Ba8In2Sn [C2/m] by r2SCAN meta-GGA => elastic constant (C46) -0.7 GPa
La4SbSeS2 [P2/m] by r2SCAN+rVV10 => elastic constant (C11) 126 GPa, elastic constant (C12) 39.4 GPa, elastic constant (C13) 57.6 GPa, elastic constant (C22) 127 GPa, elastic constant (C23) 58.5 GPa, elastic constant (C33) 109 GPa